Computed values

the study of adsorption in HSE06+D4 (starting from r²SCAN's structures) gives the (101) surface plane of tetragonal HfGe<sub>2</sub>O<sub>6</sub> (space group P4<sub>2</sub>/mnm, No. 136) a H<sub>2</sub>O adsorption energy (HSE06+D4) of -0.77 eV.
the study of adsorption in HSE06+D4 (starting from r²SCAN's structures) gives the (001) surface plane of Ruddlesden-Popper Fe<sub>2</sub>Sr<sub>3</sub>O<sub>6</sub> a H<sub>2</sub>O adsorption energy (HSE06+D4) of -0.83 eV, a NH<sub>3</sub> adsorption energy (HSE06+D4) of -0.66 eV and a HSE06-D4 relative adsorption energy ΔΔE_ads(H<sub>2</sub>O − NH<sub>3</sub>) of -0.17 eV.